First-principles data

TM gives cadmium tin chloride (CdSnCl6) (space group #148) an electron effective mass of 0.47 m₀.
optB86b-vdW gives NaLi5TePo2 (space group #44) an electron effective mass of 0.19 m₀.
DFT (PBEsol) predicts that CsKTeBr4I2 (space group I-4m2) has an electron effective mass of 0.31 m₀.
DFT (r2SCAN) predicts that ZrTi3N4O2 (space group #38) (remark: doubtful) has an electron effective mass of 0.35 m₀.
DFT (LDA) predicts that sodium lithium potassium sulfide (NaLiK2S2) (space group #5) has an electron effective mass of 0.29 m₀.
SCAN+rVV10 predicts that In2Ga2S3Te (space group #8) has an electron effective mass of 0.18 m₀.
DFT (r2SCAN) predicts that CaZrTeO6 (space group #149) has an electron effective mass of 0.57 m₀.
HLE17 gives RbGaSbH (space group #156) an electron effective mass of 0.07 m₀.